Simulation summary

hexagonal Si₃N₄(101̄0) deposited on tetragonal AlInP₂(100) [zincblende (110)] by r2SCAN+rVV10 with HSE06 band edges → valence offset (film less substrate) -0.767 eV, conduction offset (film less substrate) 2.84 eV
film of bcc Mo(111) on tetragonal Dy₂O₂Te(103) by r2SCAN+rVV10 (remark: this method failed a lab check: work of separation) → work of separation 1.76 J/m²
Nb/ZnS(001) by r2SCAN with HSE06 band edges (remark: this method failed a lab check: a barrier's change between two contacts on one III–V crystal; this method failed a lab check: a barrier's change between two nitrides or other such compounds on Si or Ge) → electron barrier 1.16 eV, hole barrier 2.20 eV
V₅Se₄ in #12 by r²SCAN → energy of formation -0.88 eV/atom
film of hexagonal MoN(112̄0) on orthorhombic PdF₄(100) by r2SCAN+rVV10 (remark: this method failed a lab check: work of separation) → work of separation 4.66 J/m²
film of hexagonal MoTe₂(0001) on tetragonal KN₃(100) by r2SCAN+rVV10 → work of separation 0.261 J/m², shortest distance across 3.49 Å, interface dipole 0.00266 eV
film of cubic V₃Ge(100) on cubic Bi₄Si₃O₁₂(100) by r2SCAN+rVV10 (remark: this method failed a lab check: work of separation) → work of separation 2.63 J/m²
hexagonal GaS(0001) deposited on monoclinic V₂O₅(001) by r2SCAN+rVV10 with HSE06 band edges → valence offset (film less substrate) 2.33 eV, conduction offset (film less substrate) 1.78 eV